First-principles data

hcp Ru Σ7 (0001) twist grain boundary containing Si, substituting on the most open Ru site, one solute atom per 1.33 nm² by r²SCAN (remark: this method missed its lab check) -> solute binding energy relative to a substitutional site in bulk Ru, negative if bound -0.62 eV